Computed values

compound	symmetry	theory	result
tetragonal ScLiF4	I4_1/a, No. 88	DFT (r2SCAN)	nearest-neighbour bond length d(Li–F) 1.86 Å; nearest-neighbour bond length d(Sc–F) 2.09 Å
CuZrTiO5	P212121	DFT (r2SCAN)	nearest-neighbour bond length d(Ti–O) 1.84 Å; nearest-neighbour bond length d(Cu–O) 1.92 Å; nearest-neighbour bond length d(Zr–O) 2.09 Å
RuP3O9	C2/c	DFT (r2SCAN)	nearest-neighbour bond length d(P–O) 1.49 Å; nearest-neighbour bond length d(Ru–O) 2.01 Å
monoclinic HfSrGe2O7	C2, No. 5	DFT (r2SCAN)	nearest-neighbour bond length d(Ge–O) 1.73 Å; nearest-neighbour bond length d(Hf–O) 2.05 Å; nearest-neighbour bond length d(Sr–O) 2.40 Å
cubic AlCoMn2	F-43m, No. 216	DFT (r2SCAN)	nearest-neighbour bond length d(Mn–Al) 2.53 Å; nearest-neighbour bond length d(Mn–Co) 2.53 Å; distance between nearest manganese atoms 2.53 Å
trigonal PtCaSbO6	P-31c, No. 163	DFT (r2SCAN)	nearest-neighbour bond length d(Pt–O) 1.98 Å; nearest-neighbour bond length d(Sb–O) 2.00 Å; nearest-neighbour bond length d(Ca–O) 2.37 Å
NaY(CO3)F2	Pnma	DFT (r2SCAN)	nearest-neighbour bond length d(C–O) 1.26 Å; nearest-neighbour bond length d(Y–F) 2.22 Å; nearest-neighbour bond length d(Na–F) 2.34 Å
tetragonal Ru2CsAs2	I4/mmm, No. 139	DFT (r2SCAN)	nearest-neighbour bond length d(Ru–As) 2.42 Å; nearest-neighbour bond length d(Cs–As) 3.73 Å
La3MnAlS7	P63	DFT (r2SCAN)	nearest-neighbour bond length d(Al–S) 2.22 Å; nearest-neighbour bond length d(Mn–S) 2.56 Å; nearest-neighbour bond length d(La–S) 2.87 Å
Cu2MnSnTe4	I-42m	r2SCAN+rVV10	nearest-neighbour bond length d(Cu–Te) 2.57 Å; nearest-neighbour bond length d(Mn–Te) 2.72 Å; nearest-neighbour bond length d(Sn–Te) 2.80 Å
CrB-type YbSi	-	DFT (r2SCAN)	distance between nearest silicon atoms 2.44 Å; nearest-neighbour bond length d(Yb–Si) 2.98 Å
alpha-SrGeP2O8	-	DFT (r2SCAN)	nearest-neighbour bond length d(P–O) 1.51 Å; nearest-neighbour bond length d(Ge–O) 1.82 Å; nearest-neighbour bond length d(Sr–O) 2.60 Å
Sr3CoON2	P4/mmm	DFT (r2SCAN)	nearest-neighbour bond length d(Co–N) 1.77 Å; nearest-neighbour bond length d(Sr–O) 2.51 Å
Ba2AlRuO6	Fm-3m	DFT (r2SCAN)	nearest-neighbour bond length d(Al–O) 1.96 Å; nearest-neighbour bond length d(Ru–O) 1.99 Å; nearest-neighbour bond length d(Ba–O) 2.79 Å
Ba4Nb14O23	Cmmm	DFT (r2SCAN)	nearest-neighbour bond length d(Nb–O) 1.99 Å; nearest-neighbour bond length d(Ba–O) 2.84 Å
tetragonal TlRbH2Cl4	I422, No. 97	r2SCAN+rVV10	nearest-neighbour bond length d(H–Cl) 1.55 Å; nearest-neighbour bond length d(Rb–Cl) 3.31 Å; nearest-neighbour bond length d(Tl–Cl) 3.31 Å
monoclinic V2Ca2O7	C2/m, No. 12	DFT (r2SCAN)	nearest-neighbour bond length d(V–O) 1.69 Å; nearest-neighbour bond length d(Ca–O) 2.34 Å
MgNbOsAl	F-43m	DFT (r2SCAN)	nearest-neighbour bond length d(Mg–Al) 2.72 Å; nearest-neighbour bond length d(Nb–Os) 2.72 Å
triclinic Fe3(SO4)2(OH)5·2H2O	P1, No. 1	r2SCAN+U+rVV10	nearest-neighbour bond length d(H–O) 0.97 Å; nearest-neighbour bond length d(S–O) 1.46 Å; nearest-neighbour bond length d(Fe–O) 1.94 Å
rhombohedral WLa6O12	R-3, No. 148	DFT (r2SCAN)	nearest-neighbour bond length d(W–O) 1.95 Å; nearest-neighbour bond length d(La–O) 2.33 Å
orthorhombic Cu2O3	Fdd2, No. 43	DFT (r2SCAN)	nearest-neighbour bond length d(Cu–O) 1.79 Å
Cu2Mg(PO4)2	P1	DFT (r2SCAN)	nearest-neighbour bond length d(P–O) 1.51 Å; nearest-neighbour bond length d(Cu–O) 1.91 Å; nearest-neighbour bond length d(Mg–O) 1.99 Å
orthorhombic NbTl3Se4	Pmn2_1, No. 31	r2SCAN+rVV10	nearest-neighbour bond length d(Nb–Se) 2.39 Å; nearest-neighbour bond length d(Tl–Se) 2.96 Å
orthorhombic CrZn3N4	Pmn2_1, No. 31	DFT (r2SCAN)	nearest-neighbour bond length d(Cr–N) 1.72 Å; nearest-neighbour bond length d(Zn–N) 2.01 Å